Q: What does r2SCAN, against HSE06's band edges give for an Al_{Hf} center in Hf₃O₃N₂ (space group Cmcm, #63)?
A: The defect's donor level, below the conduction-band bottom is 3.47 eV, the defect's acceptor level, above the valence-band top is 1.11 eV and the defect's deepest level, from the nearer band edge is 1.11 eV.

Q: What does r2SCAN+rVV10, against HSE06's band edges give for a Znᵢ center in Mg₃HgTe₄ (space group P4̄3m, #215)?
A: The defect's donor level, below the conduction-band bottom is 0.26 eV and the defect's deepest level, from the nearer band edge is 0.34 eV.

Q: What does r2SCAN, against HSE06's band edges give for a Clᵢ center in Ca₂ZrO₄ (space group Pbam, #55)?
A: The defect's donor level, below the conduction-band bottom is 3.89 eV, the defect's acceptor level, above the valence-band top is 1.57 eV and the defect's deepest level, from the nearer band edge is 1.57 eV.

Task: estimate the a hydrogen-like model (on r2SCAN's band mass) result for interstitial Mg in SnGeO4 (space group Cmmm) (remark: a hydrogen-like estimate).
Answer: defect's donor level, below the conduction-band bottom 0.02 eV and defect's deepest level, from the nearer band edge 0.08 eV

Task: estimate the r2SCAN+rVV10, against HSE06's band edges result for a Sr_{Sb} center in Sb₁₆Se₂₁S₃ (space group P1̄, #2).
Answer: defect's donor level, below the conduction-band bottom 1.19 eV, defect's acceptor level, above the valence-band top 0.28 eV and defect's deepest level, from the nearer band edge 0.28 eV

Q: What does a hydrogen-like model (on r2SCAN's band mass) give for a Hᵢ center in InS (space group I4/mmm, #139) (remark: a hydrogen-like estimate)?
A: The defect's donor level, below the conduction-band bottom is 0.00 eV and the defect's deepest level, from the nearer band edge is 0.00 eV.

Task: estimate the r2SCAN+rVV10, against HSE06's band edges result for Sn on Te's site in Cd7ZnTe8 (space group F-43m).
Answer: defect's donor level, below the conduction-band bottom 1.17 eV

Q: What does r2SCAN, against HSE06's band edges give for O on N's site in YAl7N8 (space group Cm)?
A: The defect's donor level, below the conduction-band bottom is 0.64 eV, the defect's deepest level, from the nearer band edge is 0.64 eV, the peak of the defect's emission is 2.34 eV and the defect's classical barrier to capture is 0.88 eV.

Task: estimate the r2SCAN, against HSE06's band edges result for an Ir_{Si} center in 4H-SiC (space group P6₃mc, #186).
Answer: defect's donor level, below the conduction-band bottom 1.22 eV, defect's acceptor level, above the valence-band top 2.46 eV and defect's deepest level, from the nearer band edge 1.22 eV

Q: What does r2SCAN, against HSE06's band edges give for an As_{Ge} center in Sn₃GeO₅ (space group P2₁, #4)?
A: The defect's donor level, below the conduction-band bottom is 1.52 eV, the defect's acceptor level, above the valence-band top is 0.81 eV and the defect's deepest level, from the nearer band edge is 0.81 eV.

Q: What does r2SCAN, against HSE06's band edges give for a Ru_{P} center in β-ZnP₂?
A: The defect's donor level, below the conduction-band bottom is 0.80 eV, the defect's acceptor level, above the valence-band top is 0.64 eV and the defect's deepest level, from the nearer band edge is 0.64 eV.

Q: What does r2SCAN, against HSE06's band edges give for a Feᵢ center in CaSi₂O₅ (space group P1̄, #2)?
A: The defect's donor level, below the conduction-band bottom is 2.18 eV, the defect's acceptor level, above the valence-band top is 5.78 eV and the defect's deepest level, from the nearer band edge is 2.80 eV.

Task: estimate the r2SCAN, against HSE06's band edges result for a Cr_{In} center in In₂AlP₃ (space group I4̄m2, #119).
Answer: defect's donor level, below the conduction-band bottom 1.58 eV, defect's acceptor level, above the valence-band top 1.24 eV and defect's deepest level, from the nearer band edge 0.85 eV

Q: What does a hydrogen-like model (on r2SCAN's band mass) give for an Agᵢ center in PdSi₆₄ (space group P4̄3m, #215) (remark: a hydrogen-like estimate)?
A: The defect's donor level, below the conduction-band bottom is 0.04 eV and the defect's deepest level, from the nearer band edge is 0.04 eV.

Task: estimate the r2SCAN+rVV10, against HSE06's band edges result for a P_{Se} center in Zn₃TeSe₂ (space group Cc, #9).
Answer: defect's donor level, below the conduction-band bottom 2.20 eV, defect's acceptor level, above the valence-band top 0.07 eV and defect's deepest level, from the nearer band edge 0.07 eV

Q: What does r2SCAN, against HSE06's band edges give for a Rh_{Zn} center in Zn₃TeS₂ (space group Cc, #9)?
A: The defect's donor level, below the conduction-band bottom is 1.78 eV, the defect's acceptor level, above the valence-band top is 1.53 eV and the defect's deepest level, from the nearer band edge is 1.05 eV.

Task: estimate the r2SCAN+rVV10, against HSE06's band edges result for a Niᵢ center in Sc₂TeS₂ (space group Immm, #71).
Answer: defect's donor level, below the conduction-band bottom 0.93 eV and defect's deepest level, from the nearer band edge 0.60 eV

Task: estimate the r2SCAN, against HSE06's band edges result for a Bi_{Ti} center in Zr₃TiO₈ (space group I4̄2m, #121).
Answer: defect's donor level, below the conduction-band bottom 2.73 eV, defect's acceptor level, above the valence-band top 2.40 eV, defect's deepest level, from the nearer band edge 2.40 eV, peak of the defect's emission 1.64 eV and defect's classical barrier to capture 0.65 eV

Task: estimate the r2SCAN, against HSE06's band edges result for a Coᵢ center in MgZn₂S₃ (space group Cmc2₁, #36).
Answer: defect's donor level, below the conduction-band bottom 0.96 eV, defect's acceptor level, above the valence-band top 3.73 eV and defect's deepest level, from the nearer band edge 0.96 eV

Q: What does r2SCAN, against HSE06's band edges give for Ni on In's site in ZnIn2GeN4 (space group I-42m)?
A: The defect's donor level, below the conduction-band bottom is 1.15 eV and the defect's deepest level, from the nearer band edge is 0.38 eV.

Task: estimate the r2SCAN, against HSE06's band edges result for a Cdᵢ center in Cu₂HgSiTeS₃ (space group Cm, #8).
Answer: defect's donor level, below the conduction-band bottom 0.12 eV and defect's deepest level, from the nearer band edge 0.54 eV

Task: estimate the r2SCAN+rVV10, against HSE06's band edges result for a Cuᵢ center in Ag₃SbSe₂S₂ (space group C2, #5).
Answer: defect's donor level, below the conduction-band bottom 0.05 eV, defect's acceptor level, above the valence-band top 1.03 eV and defect's deepest level, from the nearer band edge 0.05 eV

Task: estimate the r2SCAN+rVV10, against HSE06's band edges result for a Nᵢ center in MgCd₄Se₅ (space group I4̄, #82).
Answer: defect's donor level, below the conduction-band bottom 1.71 eV, defect's acceptor level, above the valence-band top 1.77 eV and defect's deepest level, from the nearer band edge 0.23 eV

Task: estimate the r2SCAN, against HSE06's band edges result for a Feᵢ center in InAlP₂ (space group P4̄m2, #115).
Answer: defect's donor level, below the conduction-band bottom 0.57 eV, defect's acceptor level, above the valence-band top 2.11 eV and defect's deepest level, from the nearer band edge 0.57 eV